Simulation summary

According to r2SCAN+rVV10, C10H14N2O3 [P-1] has an E(VB) − E(VB−1) of 0.08 eV.
According to r²SCAN, CaNi4B4 [P42/n] has an optical reflectivity R at 450 nm of 47 %, an optical reflectivity R at 550 nm of 47 %, an optical reflectivity R at 633 nm of 50 % and an optical reflectivity R at 650 nm of 51 %.